Calculated properties

Crystal, Case, Functional, Remark, "log10 k_fwd (k_fwd in s⁻¹, adsorbed reactant) at 250 °C"
"HfO₂ (amorphous, bare surface)", "reaction [C2H6N]* + Ru(tmm)(CO)3 → [C2H6N]Ru(tmm)(CO)2* + CO (Ru(tmm)(CO)3 = tricarbonyl(trimethylenemethane)ruthenium) at a full inhibitor layer of (dimethylamino)trimethylsilane (bound by SiMe3(NMe2) → SiC3H9* + C2H6N*; 0.8 per nm²), 1.19 nm² cell, gas at 10 Pa", transition-state theory on optB88-vdW//r²SCAN+rVV10, not checked against measurements; an unconfirmed saddle; one patch of a glass that a learned potential made; with estimated vibrations, -9.6
amorphous Al2O3 with 7.2 F per nm², "reaction HfCl4 → HfCl3* + Cl* at a full inhibitor layer of aniline (bound by aniline → aniline*; 0.9 per nm²), 1.11 nm² cell, gas at 10 Pa", transition-state theory on optB88-vdW//r²SCAN+rVV10, not checked against measurements; one patch of a glass that a learned potential made; the slab has a lower form; with estimated vibrations, 10.8
"amorphous WO3 with 4.1 OH per nm² (a model of tungsten's native oxide), carrying the product of O-H* + Ru(C6H6)(chd) → O-Ru(C6H6)(chd·H)*", "reaction Ru(C6H6)(chd·H)* + H2 → RuH(C6H6)* + chd·H2, 1.46 nm² cell, gas at 10 Pa", transition-state theory on HSE06-D3(BJ)//r²SCAN+rVV10, not checked against measurements; a lower path may exist; one patch of a glass that a learned potential made; with estimated vibrations, 6.9
bare W(110), "reaction Al(iBu)3 → C12H26Al* + H* (by C-H scission; Al(iBu)3 = triisobutylaluminium) at a full inhibitor layer of aniline (bound by aniline → C6H6N* + ½ H2; 2.7 per nm²), 1.48 nm² cell, gas at 10 Pa", transition-state theory on optB88-vdW//r²SCAN+rVV10, not checked against measurements; with estimated vibrations, -4.7